{"formula": "the reaction NiCl* → Ni* + Cl* on Ni/Si-terminated NiSi(010) (axes b < a < c)", "xc": "rev-vdW-DF2", "remark": "the saddle has no imaginary mode on a rigid slab; the saddle is mainly another motion than the bond's breaking", "Ni-Cl distance in the transition state (breaking bond) [Å]": 2.29, "net Bader charge on the adsorbate in the transition state [e]": -0.72, "zero-point correction to the forward barrier [eV]": -0.01}